Simulation summary

## Ni4Be5Si2 [P-3m1]
GGA-PBEsol results
B0: 178 GPa

## tetragonal AlAg2BTe4 [I-4], temperature: 900, bands: hse06, carriers: electrons, doping: 19
perturbation theory (r²SCAN) results
ε∞ (AMSET input): 8.8

## trigonal Al3PtCo2(11-20) surface [P-3m1]
r²SCAN results
electron work function: 4.86 eV

## monoclinic SrRbCs2SiS4I [P2_1/c]
r²SCAN results
formation enthalpy: -1.63 eV/atom

## orthorhombic Tl2Si2O5 [Pbcn]
r²SCAN results
calculated VBM–CBM gap: 3.16 eV

## monoclinic Ti3Mn5Ge2O20 [P2/c]
r²SCAN+U results
ρ_calc: 5.16 g/cm³
energy above the convex hull of competing phases: 28 meV per atom

## monoclinic AgYO2 [P2_1/c]
HSE06 results
calculated min. direct gap: 1.85 eV

## trigonal Sc6C2O2N [P-3m1]
r²SCAN results
shear modulus: 77 GPa
Young's modulus E: 195 GPa

## orthorhombic V3TiGe2Si6 [C222], spin-orbit: if heavy
anisotropic Eliashberg theory in r²SCAN results
anisotropic Eliashberg Tc (r2SCAN, with any spin-orbit correction): 0.0 K

## cubic Tc2WV(221) surface [Fm-3m]
r²SCAN results
E_surf: 3.25 J/m²

## perovskite calcium manganate(210) surface [Pnma]
r²SCAN results
E_surf: 1.56 J/m²

## RbNi2P2 [I4/mmm]
r²SCAN results
magnetic moment per atom: 0.00 μB per atom

## AgHg3 [Pm-3m]
r²SCAN, from the Fermi surface results
mean plasma frequency: 7.55 eV

## Li5SiSb4 [P4/m]
r²SCAN results
shear modulus: 15 GPa
Young's modulus E: 39 GPa

## tetragonal AlRuFeNb [P4/nmm]
HSE06 results
calculated VBM–CBM gap: 0.66 eV

## triclinic CuSiF6 (cupric hexafluorosilicate) [P-1]
r²SCAN+U results
ρ_calc: 3.93 g/cm³
energy above the convex hull of competing phases: -7 meV per atom